First-principles data

CaMnSi2O6 (C2/c), absolute temperature 600 K; r2SCAN+U; lattice contribution to the thermal conductivity parallel to a: 2.5 W/m·K; κ_ph ∥ b: 2.2 W/m·K; c-axis lattice thermal conductivity: 4.5 W/m·K
AgAsSeO6 (P312), absolute temperature 300 K; DFT-r2SCAN; median speed of the phonons responsible for heat conduction along the easiest heat-flow direction: 2.5 km s⁻¹; median relaxation time τ of the heat carriers in the direction of maximum thermal conductivity: 2.6 ps
GdZnPO (R-3m); DFT-r2SCAN; Gd RMS displacement per axis at 298 K: 0.068 Å; Zn RMS displacement per axis at 298 K: 0.092 Å; P RMS displacement per axis at 298 K: 0.078 Å; O RMS displacement per axis at 298 K: 0.078 Å
C2HN3 (Cmc21); DFT-r2SCAN; u_rms(N) along a at 298 K: 0.052 Å; root-mean-square displacement of nitrogen atoms along b at 298 K: 0.050 Å; root mean square atomic displacement (N, ∥ c, 298 K): 0.048 Å
CuNiGaF6 (P-31c); r2SCAN+U; average phonon frequency: 268 1/cm; equivalent Debye temperature for the first phonon frequency moment: 515 K; largest gap in the phonon spectrum: 11 1/cm; zero-point energy: 49.9 meV/atom; gravimetric heat capacity at constant volume (298 K): 0.624 J g⁻¹ K⁻¹
AgAsO3 (R-3), electrons; r2SCAN + SOC (remark: The undoped crystal's own electrons and holes change the coefficient by 10 μV/K or more up to 10¹⁸ per cm³ at 900 K, and the second set's often at heavier doping and lower temperature too. Those values hang on the gap, and on giving electrons and holes the same relaxation time. r2SCAN usually makes a gap too narrow. HSE06 gives these bands a gap of 2.17 eV); (PF/τ)_max (300 K): 2.2 ×10¹⁰ W/(m K² s); (PF/τ)_max (600 K): 6.0 ×10¹⁰ W/(m K² s); (PF/τ)_max (900 K): 11 ×10¹⁰ W/(m K² s)
CrGeSe3 (R-3); r2SCAN+rVV10; root mean square atomic displacement (Cr, ∥ c, 298 K): 0.111 Å; root-mean-square displacement of chromium perpendicular to the c axis at 298 K: 0.080 Å; root mean square atomic displacement (Ge, ∥ c, 298 K): 0.119 Å; root-mean-square displacement of germanium perpendicular to the c axis at 298 K: 0.085 Å; root mean square atomic displacement (Se, ∥ c, 298 K): 0.112 Å; root-mean-square displacement of selenium perpendicular to the c axis at 298 K: 0.088 Å
ZnBe3Se4 (P-43m); DFT-r2SCAN; pressure coefficient of the highest-frequency mode: 8.0 cm-1/GPa; mode Grüneisen parameter γ of the highest optical phonon: 1.10; minimum mode Grüneisen parameter γ_min (ω ≥ 50 cm-1): -0.3; bulk modulus B: 76 GPa
FeB-type hafnium monoboride; DFT-r2SCAN; u_rms(Hf) along a at 298 K: 0.049 Å; root-mean-square displacement of hafnium atoms along b at 298 K: 0.049 Å; root mean square atomic displacement (Hf, ∥ c, 298 K): 0.049 Å; u_rms(B) along a at 298 K: 0.064 Å; root-mean-square displacement of boron atoms along b at 298 K: 0.062 Å; root mean square atomic displacement (B, ∥ c, 298 K): 0.071 Å
Ca4TaN4 (P-1); DFT-r2SCAN; avg. on-site spring constant k of Ca: 116 N/m; avg. on-site spring constant k of Ta: 580 N/m; avg. on-site spring constant k of N: 184 N/m
SrMg2CrN4 (Pmn21), at 600 K; DFT-r2SCAN; lattice component of thermal conductivity (κ_l): 3.5 W/m·K; lattice thermal conductivity without isotope scattering: 3.5 W/m·K; lattice contribution to the thermal conductivity with 100 nm grains: 2.7 W/m·K; lattice heat diffusivity: 1.3 mm²/s; heat capacity at constant volume (C_v): 2.76 MJ/(m³ K); heat-capacity-weighted phonon–phonon linewidth in per cent of frequency: 3.4
Ra2MgCl6 (P2_1/c); r2SCAN+rVV10; radium phonon band centre: 56 1/cm; magnesium phonon band centre: 270 1/cm; chlorine phonon band centre: 157 1/cm
ruthenia (P2_1/c); PBEsol+U (remark: without LO-TO splitting); highest phonon wavenumber at q = 0 (without LO–TO splitting): 749 1/cm [expt.: RuO2 (rutile, P42/mnm): highest zone-centre phonon 716 cm⁻¹ (single crystal, B2g, highest of Raman-active modes only, Raman scattering)]
PbFCl-type calcium hydride chloride; DFT-r2SCAN; Ca RMS displacement per axis at 0 K: 0.052 Å; H RMS displacement per axis at 0 K: 0.136 Å; Cl RMS displacement per axis at 0 K: 0.057 Å
YCuS2 (P2_12_12_1); DFT-r2SCAN; static dielectric constant ε_0: 16.6
PtSe (P4_2/m); DFT-r2SCAN (remark: without LO-TO splitting); highest phonon wavenumber at q = 0 (without LO–TO splitting): 269 1/cm